DFT results

Crystal & Case & Functional & Remark & Oxygen K-edge photoabsorption onset (defined by σ reaching 0.25 Mb) [eV] & Center of mass of the O K-edge XAS spectrum between 528 and 548 eV [eV] & O K-edge NEXAFS peak position (1st of 2) [eV] & O K-edge NEXAFS peak energy (2nd peak out of 2) [eV] \\
\hline
InGaZnO4 in the amorphous state & O atom (neighbours Ga at 1.92 Å (which has 5 O), Zn at 1.92 Å (3 O), Zn at 1.97 Å (4 O); 3.32 Å from the defect) at an O vacancy (charge 0; the missing O was bonded to 1 In, 1 Ga and 2 Zn; nearest metals Ga at 1.8 Å, In at 2.3 Å, Zn at 2.5 Å, Zn at 2.5 Å and Zn at 3.2 Å), broadening = 1 eV, energy calibrated to expt. ZnO peak & r2SCAN with half a core hole & such values missed their lab check; a learned potential made the glass & 531.67 & 538.62 & 534.4 & 540.5 \\